{"compound": "wurtzite zinc oxide", "space_group": "P63mc", "system": "Zn-site Mn (MnZn), charge +2, spin 3/2, about Cs symmetry, nucleus: Zn with 4 O at 1.93 to 2.13 Å, 3.32 Å from the atom with the most spin, mean of 2 alike", "method": "DD-PBE0 on HSE06 geometries", "remark": "the isotropic part lacks core polarization", "isotropic hyperfine coupling constant of ⁶⁷Zn [MHz]": 2.17, "axial hyperfine parameter b(⁶⁷Zn) (where A∥ = a + 2b) [MHz]": 0.20}
{"compound": "InGaZnO4", "space_group": "P2/m", "system": "W on In's site next to a vacancy of Zn, Ga and Zn ordered in rows, charge +2, spin 1/2, on the In site with 6 O at a mean 2.19 Å, about C1 symmetry, nucleus: Zn with 4 O at 1.97 to 2.00 Å, 2.0 Å from the atom with the most spin", "method": "DD-PBE0 on HSE06 geometries", "remark": "not fully relaxed; the isotropic part lacks core polarization", "isotropic hyperfine coupling constant of ⁶⁷Zn [MHz]": -15.7, "axial hyperfine parameter b(⁶⁷Zn) (where A∥ = a + 2b) [MHz]": -0.95}